Simulation summary

| compound | space group | method | bulk modulus [GPa] |
|---|---|---|---|
| MoCu2Al | P4/mmm | GGA-PBEsol | 180 |